First-principles data

## short-circuited SrRuO3/BaTiO3/SrRuO3 (001) capacitor with a tetragonal P4mm film and RuO2-terminated electrodes, 17 cation planes thick, ending in BaO, cubic perovskite SrRuO3 strained to fit the film, abrupt single-domain model, with Sr in place of all the outermost cations at its top interface, polarized toward the top interface, at the interface that the polarization points toward
r2SCAN+rVV10 results
remark: not checked against measurements
N_contacts/A for O(film)–Ru(electrode): 6.4 per nm²
shortest O(film)–Ru(electrode) distance: 1.99 Å
mean interfacial bond length between film O and electrode Ru: 1.99 Å
N_contacts/A for Sr(film)–O(electrode): 25.4 per nm²
shortest Sr(film)–O(electrode) distance: 2.73 Å
mean interfacial bond length between film Sr and electrode O: 2.73 Å